With hybrid DFT (HSE06), we obtain for the fluorine-scandium pair (FO–ScHf) in ferroelectric orthorhombic hafnium dioxide (charge +1, spin 1/2, on the O site with 3 Hf at a mean 2.10 Å, about C1 symmetry, nucleus: O with 3 Hf at 2.03 to 2.23 Å, 2.56 Å from the atom with the most spin) (remark: a lower, rearranged state exists; the electron may be partly the host's own) a local p-channel spin population (PAW-sphere projection) of 0.089 electrons. Calculations on Hf0.5Zr0.5O2 in the polar orthorhombic Pca2_1 structure with S substituted on 1.56% of the anion sites (zero external stress, single Hf16Zr16O63S SQS cell, concerted ferroelectric switching via tetragonal geometry) with DFT (PBEsol) (remark: not checked against measurements) yield a ferroelectric switching barrier of 68.4 meV per formula unit, an E_reversed − E_initial (dopants fixed in place) of 1.4 meV per formula unit and a ferroelectric polarization P_s along c, half of the total reversal 2P_s of 56.5 μC/cm².